DFT results

| crystal | space group | case | functional | remark | result |
|---|---|---|---|---|---|
| Zr4CoN5 | I4/m, #87 | ferromagnetically ordered | DFT (r2SCAN) | - | a 7.185 Å; cell parameter along the c axis 4.527 Å; mass density 7.019 g/cm³; mean nearest-neighbour (NN) spacing 2.233 Å |
| AgBC4N4 | P-43m, #215 | - | hybrid DFT (HSE06) | - | calculated band gap 6.07 eV |
| Al2HfF8 | C2/m, #12 | ε_biax = +1% in the (010) plane | GW (G0W0@HSE06) | - | calculated band gap 6.63 eV |
| ordered Mg0.5Zn1.5La | P4/mmm, #123 | - | hybrid DFT (HSE06) | doubtful: it includes the strain energy of another functional's geometry | formation enthalpy -0.22 eV atom⁻¹ |
| NiCo2Fe3 | C2/m, #12 | under an applied pressure of 9 GPa | hybrid DFT (HSE06) | - | calculated band gap 0.00 eV |
| ordered TaReS3.5Te0.5 | P3m1, #156 | - | rev-vdW-DF2 | - | formation enthalpy -0.72 eV atom⁻¹ |
| Al6AuAgTi8 | I4/mmm, #139 | - | MACE-MPA-0 (machine-learned potential) | - | modulus of rigidity (Hill average) 64.18 GPa; polycrystalline Young's modulus (Hill) 165.6 GPa; elastic stiffness coefficient c11 179.6 GPa; elastic stiffness coefficient c12 98.67 GPa; elastic stiffness coefficient c13 110.6 GPa; elastic stiffness coefficient c33 186.1 GPa |
| InCuAl2O5 | P3m1, #156 | fixed Sc2CuInO5 cell | revTPSS | doubtful | spin polarization around the Fermi energy -60.21 % |
| Cr3BP | Cmcm, #63 | fixed Cr3CP cell | DFT (r2SCAN) | - | density of states N(E) averaged over approximately EF ± 0.2 eV 1.001 states/eV per atom |
| C12H18Cd2Cl4N6Se2 | P-1, #2 | - | B3PW91 | - | calculated band gap 4.05 eV |
| C28H24N2O4Se4 | P-1 | - | AK13 | doubtful | conduction-band effective mass 2.85 m_0 |
| NbW2Ge2 | P4/mbm, #127 | - | SevenNet-l3i5 (machine-learned potential) | - | frequency of the lowest Γ-point optical mode (negative values denote imaginary frequencies) 65.99 cm^-1 |
| NiWO4 | P2/c | -1% biaxial strain in the (010) plane | DFT (PBEsol) | doubtful | mh* (harmonic average over directions) 1.020 m_0 |
| NbBaS3 | Pm-3m, #221 | +1.5% (001) biaxial strain, out-of-plane dimension fixed | HSE12s | - | calculated band gap 0.00 eV |
| CuCoRhIr | P3m1, #156 | noncoplanar tetrahedral spin state | DFT (LDA) | doubtful | ΔE with respect to the parallel-spin start 185.0 meV per Co atom |
| Ag4Pd5 | C2/m, #12 | - | PET-OMAD-S (machine-learned potential) | - | volume per atom 15.4 Å3/atom |